DFT results

| crystal | symmetry | method | result |
|---|---|---|---|
| NbNiSi | Pnma | r2SCAN | mean Bader charge (Nb) 1.13 e; mean Bader charge (Ni) -0.63 e; mean Bader charge (Si) -0.51 e |
| Hf2InP | R-3m | r2SCAN | volume 20.6 Å³ per atom |
| MnPt₅ | P-62m, #189 | r2SCAN | mean Bader basin volume (Mn) 9.8 Å³; mean Bader basin volume (Pt) 16.3 Å³ |
| Ti₃Nb₃Ir₂ | R32, #155 | r2SCAN | interband ε2 (0.5 eV) 114; interband ε2 (0.75 eV) 62; interband ε2 (1 eV) 52; interband ε2 (1.25 eV) 48; interband ε2 (1.5 eV) 45; interband ε2 (2 eV) 33 |
| CeBr₂Cl | P2₁/m, #11 | r²SCAN+U | formation energy -2.41 eV per atom |
| EuMgAg₅ | I-4m2, #119 | r2SCAN | plasma frequency 4.64 eV; rms Fermi velocity 6.20 ×10⁵ m/s; resistivity times mean free path 15.8 ×10⁻¹⁶ Ω m²; lowest plasma frequency 4.38 eV; highest plasma frequency 4.76 eV; resistivity times mean free path along best axis 15.5 ×10⁻¹⁶ Ω m² |
| V₁₅Mn | Cmmm, #65 | r2SCAN | site moments (Mn) -1.83 μB |
| RbHTeOF₄ | C2/c, #15 | r2SCAN | quadrupole coupling size (H) 0.232 MHz; highest NQR line (H) 0.181 MHz; field gradient Vzz (Te) -57.8 ×10²¹ V/m²; field gradient's asymmetry (Te) 0.09; field gradient Vzz (O) -13.0 ×10²¹ V/m²; field gradient's asymmetry (O) 0.91 |
| Na2ZnBr4 | Pnma | HSE06 | calculated least direct gap 5.13 eV; calculated band gap with spin-orbit coupling 4.96 eV; calculated least direct gap with spin-orbit coupling 4.96 eV |
| Eu₂(CN₂)Br₂ | C2/m, #12 | r²SCAN+U | mean spins with what they induce (Eu) 6.99 μB |
| HfTa5W6 | Immm | r2SCAN | unscreened plasma energy of free electrons 6.95 eV; least unscreened plasma energy over polarisations 6.60 eV; lowest plasmon 23.73 eV; plasmonic quality −ε1/ε2 at 633 nm 0.20; sunlight absorbed by an opaque piece 35 %; daylight through a 10 nm film 31 % |
| NbV3C2As2 | P3m1 | r2SCAN | elastic constant (C11) 347 GPa; elastic constant (C12) 122 GPa; elastic constant (C13) 159 GPa; elastic constant (C33) 355 GPa; elastic constant (C44) 173 GPa; elastic constant (C14) -6.3 GPa |
| TiIr₃Al₂ | P4/mmm, #123 | r2SCAN | wavelength (dip in reflectance) 400 nm; reflectance (dip in reflectance) 44 % |
| C₁₀H₁₀Br₂O₂ | Cc, #9 | r²SCAN+rVV10 | electron density of states mass 10 m_e; effective density of conduction states at 300 K 8.1e+20 per cm³; distance to the next conduction band 0.00 eV; hole mass 3.6 m_e; hole density of states mass 5.0 m_e; effective density of valence states at 300 K 2.8e+20 per cm³ |
| Sr₂AgGa₇ | P-4m2, #115 | r2SCAN | mean interband ε2 from 800 to 2500 nm 27 |
| BaRhPF | P4/nmm, #129 | r2SCAN | volume 19.6 Å³ per atom |
| LaNiIn6 | P4/mmm | r2SCAN | bulk modulus 65 GPa |
| CaNiTi₂O₆ | C2/c, #15 | r²SCAN+U | bulk over shear modulus 1.43; longitudinal sound speed 5.42 km/s; transverse sound speed 3.26 km/s; mean sound speed 3.60 km/s; Debye temperature 468 K; minimum lattice thermal conductivity 1.3 W/(m K) |
| TlRe₃Br₁₀ | C2/m, #12 | r²SCAN+rVV10 | magnetic moment 0.00 μB per atom |
| Cs₂AgCuBr₄ | Fddd, #70 | r²SCAN+rVV10 | volume 33.9 Å³ per atom |
| Sr3Mg2Zn9 | Immm | r2SCAN | field gradient Vzz (Mg) 0.61 ×10²¹ V/m²; field gradient's asymmetry (Mg) 0.49; quadrupole coupling size (Mg) 2.92 MHz; highest NQR line (Mg) 0.839 MHz |
| Ba₃Pd₉SbP₂ | P-3m1, #164 | r2SCAN | nearest neighbours (Pd–P) 2.29 Å; nearest neighbours (Pd–Sb) 2.64 Å; nearest neighbours (Ba–Pd) 3.03 Å |
| C₁₈H₁₈N₄NiO₆ | P-1, #2 | r²SCAN+rVV10 | bulk over shear modulus 2.67; longitudinal sound speed 4.51 km/s; transverse sound speed 2.25 km/s; mean sound speed 2.53 km/s; Debye temperature 359 K; minimum lattice thermal conductivity 1.1 W/(m K) |
| Y2TaMnSi2 | P-4m2 | r2SCAN | mean Bader basin volume (Y) 17.1 Å³; mean Bader basin volume (Ta) 17.5 Å³; mean Bader basin volume (Mn) 14.4 Å³; mean Bader basin volume (Si) 26.5 Å³ |